Calculated properties

* B2 TlCl: SCAN formation energy per atom -1.14 eV/atom [lab value: formation enthalpy -49.37 kcal/mol (298 K)]